First-principles data

amorphous SiO2 with 4.1 OH per nm², (1-ethyl-1,4-cyclohexadiene)(ethylbenzene)ruthenium adsorbed on a full inhibitor layer of trimethoxy(propyl)silane (bound by Si(nPr)(OMe)3 + H* → SiC5H13O2* + CH4O; 2.8 per nm²), 1.45 nm² cell by optB88-vdW//r²SCAN+rVV10 (remark: not checked against measurements; crowded by its periodic images; one patch of a glass that a learned potential made; the slab has a lower form) -> energy change on adsorption of the intact molecule (negative if bound) -0.91 eV